Calculated properties

single adsorbed gold atom on (111)-oriented nickel strained 1.5% in biaxial tension by RPBE (remark: not checked against measurements) → activation energy for adatom hopping along the easiest direction 0.084 eV